single-silanol-terminated (101) surface of α-cristobalite SiO2 with a hydroxyl density of 4.9 nm⁻², etch step (*O)3Si(NH2) + HCl(g) → (*O)3SiCl + NH3(g) (HCl replacing NH2), simulation cell of 1.63 nm² | HSE06-D3(BJ)//r2SCAN+rVV10 with a ωB97M-V cluster correction (remark: r2SCAN+rVV10 missed its lab check on barriers; a higher saddle may lie on the way; the saddle covers only a later part of the step) | E_a from the start of the path: 0.66 eV | transition-state energy relative to the separated reactants: -0.07 eV